First-principles data

| crystal | symmetry | system | method | result |
|---|---|---|---|---|
| Fr2MnF5 | Cmc2_1 | - | r2SCAN+U+rVV10 | formation energy per atom -2.95 eV/atom |
| Tl2AgPdF6 | Fm-3m | - | r²SCAN | cell volume per atom 16.3 Å3/atom |
| Sr2ZnGe2OS6 | P-42_1m | - | r2SCANh | formation energy per atom -1.48 eV/atom |
| Th3Ni3Sb4 | I-43d | - | PBE | computed energy band gap 0.69 eV |
| RbPd3As2 | C2/m | - | r2SCAN+rVV10 | formation energy per atom -0.45 eV/atom |
| Pd6Ge2P | P-6 | - | r²SCAN | cell volume per atom 14.8 Å3/atom |
| Sr2FeRuO6 | C2/m | - | r2SCAN+U | ρ 5.89 g/cm³; ΔE vs. competing phases -60 meV/atom |
| PdCuSn | P63/mmc | compare: mixture | PBEsol | V_0 (PBEsol) 15.98 Å3/atom; E_form at the PBEsol level -0.223 eV/atom |
| TiZnGe | P63/mmc | - | r²SCAN | maximum local moment m_max 0.40 Bohr magnetons; net magnetization 0.12 T; magnitude of the spin polarisation of the Fermi-level density of states 25 %; E(lowest non-FM order) − E(FM) 0.0 meV per magnetic atom |
| Sc3NiSi3 | Imm2 | - | PBE | total magnetic moment per atom 0.00 μB/atom |
| trirutile Fe2TeO6 | - | - | r2SCAN+U | computed direct gap E_g^dir 2.30 eV |
| NiBe3Al2 | Cmcm | - | r²SCAN | compression modulus 145 GPa |